Calculated properties

Calculations on CaBe2P2 (space group P-3m1) (calculated at 300 K) with DFT (r2SCAN) yield a κ_lat of 23 W m-1 K-1, a lattice thermal conductivity without isotope scattering of 24 W m-1 K-1, a lattice thermal conductivity κL for 100 nm grains of 16 W m-1 K-1, a lattice thermal diffusivity of 11 mm²/s, an isochoric heat capacity per unit volume of 2.10 MJ/(m³ K) and a Cv-weighted anharmonic phonon linewidth as % of frequency of 0.68. With r²SCAN+U, we obtain for NbVO4 (space group C2/m) (calculated at 300 K) a κ_lat of 13 W m-1 K-1, a lattice thermal conductivity without isotope scattering of 13 W m-1 K-1, a lattice thermal conductivity κL for 100 nm grains of 8.2 W m-1 K-1, a lattice thermal diffusivity of 5.5 mm²/s, an isochoric heat capacity per unit volume of 2.42 MJ/(m³ K) and a Cv-weighted anharmonic phonon linewidth as % of frequency of 1.4. With r²SCAN+rVV10, we obtain for monoclinic arsenic triselenide (space group P2_1/c) (calculated at 600 K) a κ_lat (a axis) of 0.85 W m-1 K-1, a lattice thermal conductivity along the b axis of 0.36 W m-1 K-1 and a κ_lat (c axis) of 1.6 W m-1 K-1. Calculations on Cu2CrS4 (space group P-42m) (calculated at 600 K) with r²SCAN+rVV10 yield a κ_lat of 4.0 W m-1 K-1, a lattice thermal conductivity without isotope scattering of 4.0 W m-1 K-1, a lattice thermal conductivity κL for 100 nm grains of 2.9 W m-1 K-1, a lattice thermal diffusivity of 2.0 mm²/s, an isochoric heat capacity per unit volume of 2.01 MJ/(m³ K) and a Cv-weighted anharmonic phonon linewidth as % of frequency of 3.3.